Simulation summary

formula, system, theory, remark, "nearest-neighbour Ti–Se distance, charge state +1 [Å]", off-center displacement of Ti (charge state +1) [Å], "nearest-neighbour Ti–Se distance, charge state 0 [Å]", off-center displacement of Ti (charge state 0) [Å], "nearest-neighbour Ti–Se distance, charge state -2 [Å]", off-center displacement of Ti (charge state -2) [Å]
monoclinic As2Se3, "titanium atom occupying an arsenic lattice site, 4e position, CN = 3 (Se), average neighbour distance 2.42 Å", DD-RSH-CAM, this charge state isn't settled, 2.34, 0.51, 2.45, 0.39, 2.46, 0.67